First-principles data

Compound & Symmetry & Case & Functional & Remark & E$_{vac}$ − E$_F$ [eV] \\
\hline
CaZn$_5$Zr$_4$(110) slab & P4/mmm & 4.7 Å film & r²SCAN & - & 3.69 \\
Cr3N2 & R-3c & (0001) surface, 9.4 Å film & OFR2 & - & 5.52 \\
Sc4Rh3Cu & P4/mmm & (110) surface, 4.5 Å film & HSE & - & 3.60 \\
In$_2$PdSn$_4$Sr$_2$(101) slab & I4/mmm & 22.7 Å film & vdW-DF-C09 & - & 3.59 \\
C$_5$Hf$_4$V & - & (001) film, about 11 Å thick ({100} on the underlying cubic axes) & HSE & - & 3.97 \\
NiCuAl2 & P4/mmm & (110) surface, 4.1 Å film & SCAN+rVV10 & - & 4.91 \\
MoS$_2$Te$_2$Zr & Cm & sheet, 2 layers & r²SCAN+D3(BJ) & doubtful & 5.83 \\
Hf$_2$MgS$_4$(001) slab & C2/m & 11.0 Å film & HSE12s & - & 4.80 \\
NbPdZn2 & - & (110) film, about 8 Å thick (on the ordered crystal's own axes), with Ti for the outermost Nb & GGA-PBEsol & - & 4.27 \\
AsYZr(100) slab & P4/nmm & 8.1 Å film & r²SCAN & - & 3.60 \\
AgIn(10$\bar{1}$0) slab & P6/mmm & 13.1 Å film & HSE & - & 4.05 \\
Heusler GaNi$_2$Sc(110) slab & - & 6.3 Å film & BEEF-vdW & - & 4.15 \\
NiPd$_3$Sb$_8$(0001) slab & R$\bar{3}$ & 7.4 Å film & HSE & - & 4.65 \\
Au$_2$InMg$_4$(10$\bar{1}$1) slab & R$\bar{3}$m & 7.9 Å film & r²SCAN+SOC & - & 3.48 \\
Mg$_2$PdSc(110) slab & F$\bar{4}$3m & 9.4 Å film & DFT-LDA & - & 3.64 \\
Al$_2$Ni$_3$Zn(110) slab & P4/mmm & 4.1 Å film & r²SCAN+rVV10 & - & 4.74 \\